First-principles data

Calculations on the (010) face of Si (space group #11) (film thickness: 3.8 Å, termination: H) with r2SCAN yield a VBM depth below vacuum of 5.78 eV.
With HISS, we obtain for a sheet of Mo2SeTe3 (space group Cm) (2 layers) (remark: doubtful) a VBM depth below vacuum of 5.60 eV.
With HSE06, we obtain for the (11-20) face of BaBePH (space group #156) (thickness t = 6.0 Å) a VBM depth below vacuum of 4.02 eV.
Calculations on the (111) face of Rb2ZrBr6 (space group #225) (thickness t = 18.4 Å) with r²SCAN+rVV10 yield a VBM depth below vacuum of 6.56 eV.
With PBEsol, we obtain for the (11-20) face of Ga3AlAs4 (space group #156) (thickness t = 6.0 Å) a VBM depth below vacuum of 5.38 eV.
With HISS, we obtain for the (100) surface of Cd2HgTe3 (space group Pmn21) (6.9 Å film) a VBM depth below vacuum of 5.82 eV.
With TM, we obtain for the (010) face of CsLiCd3O4 (space group #8) (thickness t = 3.7 Å) a VBM depth below vacuum of 3.33 eV.
Calculations on the (100) face of MgZnSe2 (space group #31) (thickness t = 10.2 Å) with vdW-DF-cx yield a VBM depth below vacuum of 5.90 eV.
With MVS, we obtain for a two-dimensional crystal of HfZrSe2Te2 (space group #6) (2L) a VBM depth below vacuum of 5.35 eV.
With HSE06, we obtain for the (11-20) face of MnPbTeO6 (space group #149) (thickness t = 10.2 Å) (remark: not the ground state) a VBM depth below vacuum of 7.52 eV.
Calculations on a neutral Se vacancy in a sheet of CaMgP2Se6 (30-atom cell) with HSE06 (remark: doubtful) yield a VBM depth below vacuum of 6.84 eV.
With r²SCAN+SOC, we obtain for the (11-20) face of BaThSb2 (space group #166) (thickness t = 9.2 Å) a VBM depth below vacuum of 3.73 eV.
With LDA, we obtain for the (11-20) face of ZnGeN2 (space group #160) (thickness t = 6.4 Å) a VBM depth below vacuum of 5.87 eV.
Calculations on a sheet of HfPt3Se8 (space group C2/m) (2 layers) with r2SCAN yield a VBM depth below vacuum of 5.50 eV.
Calculations on the (001) face of Ba2Si (space group #62) (thickness t = 5.0 Å) with r²SCAN+D3(BJ) yield a VBM depth below vacuum of 1.78 eV.
Calculations on the (010) face of ZnSe (space group #59) (thickness t = 18.4 Å) with PBEsol+D3 yield a VBM depth below vacuum of 5.58 eV. Experiment gives ZnSe (F-43m) an ionisation energy of 6.82 eV (vacuum-cleaved surface).